Simulation summary

Formula	Space group	System	Method	Remark	Result
CrWN₂ (chromium tungsten nitride)	#8	-2.25% equibiaxial strain in (001), other strain components zero	PBEsol	-	electronic density of states near the Fermi level (within about 0.4 eV) 0.485 states/eV per atom; largest on-site spin moment 1.810 μ_B; average in-plane normal stress (+ tensile, − compressive) -18.68 GPa
Ta4CrW3N4	I4mm	-	LAK	-	electronic density of states near the Fermi level (within about 0.4 eV) 0.280 states/eV per atom
Mg₂MoSe₅ (magnesium molybdenum selenide)	#63	under 15 GPa pressure	r²SCAN	-	electronic density of states near the Fermi level (within about 0.4 eV) 0.453 states/eV per atom
C₄N₅S₃	#2	-	optPBE-vdW	-	electronic density of states near the Fermi level (within about 0.4 eV) 0.195 states/eV per atom
intermetallic TaNbMn	#74	ferromagnetic configuration	r²SCAN	-	electronic density of states near the Fermi level (within about 0.4 eV) 0.771 states/eV per atom; spin polarization around the Fermi energy 25.82 %; largest on-site spin moment 1.721 μ_B
V₂Pt₂Se₅Te₃	#156	in the Ta₂Pt₂Se₅Te₃ lattice	rVV10+SOC	doubtful: the average over energy may be far from the value at the Fermi level itself, and can even change the other way	electronic density of states near the Fermi level (within about 0.4 eV) 0.589 states/eV per atom
W₂S₂TeSe	#44	-	HSE06	-	electronic density of states near the Fermi level (within about 0.4 eV) 0.316 states/eV per atom
V2MoO8	C2/m	at 8 GPa	LDA	-	electronic density of states near the Fermi level (within about 0.4 eV) 0.161 states/eV per atom